Calculated properties

Task: estimate the HSE06 result for hexagonal IrPTi(10-10) surface (space group P-62m) (16.1 Å film).
Answer: work function 4.15 eV

Q: What does r2SCAN+SOC give for tetragonal Hf2NNiZn(100) surface (space group P4/nmm) (8.5 Å film)?
A: The work function is 3.84 eV.

Q: What does PBEsol give for orthorhombic GaPtSc(010) surface (space group Pnma) (8.7 Å film)?
A: The work function is 4.39 eV.

Q: What does LDA give for hexagonal MnSbTi(11-20) surface (space group P63/mmc) (6.7 Å film) (remark: doubtful)?
A: The work function is 4.26 eV.

Task: estimate the PBEsol result for cubic Al2CrIr(110) surface (space group Fm-3m) (4.2 Å film).
Answer: work function 4.69 eV

Q: What does r2SCAN+SOC give for orthorhombic PdSn(110) surface (5.0 Å film)?
A: The work function is 4.65 eV.

Q: What does HSE06 give for the (110) surface of Pt3AuZn2 (space group P4/mmm) (10.1 Å film)?
A: The work function is 4.93 eV.

Q: What does SOGGA give for trigonal AgAu2Ga2Sc(11-20) surface (space group P-3m1) (4.4 Å film)?
A: The work function is 4.41 eV.

Q: What does HSE06 give for trigonal C2Ga2TaTi3(11-20) surface (space group P3m1) (7.6 Å film)?
A: The work function is 3.19 eV.

Task: estimate the mBEEF result for the (110) surface of TiTaNbRh (space group P4mm) (4.5 Å film).
Answer: work function 4.28 eV

Task: estimate the BEEF-vdW result for the (110) surface of MoRhPt (space group I4mm) (9.7 Å film).
Answer: work function 5.02 eV

Task: estimate the PBEsol result for rhombohedral CoNi2Sr(11-20) surface (space group R-3m) (8.0 Å film).
Answer: work function 3.58 eV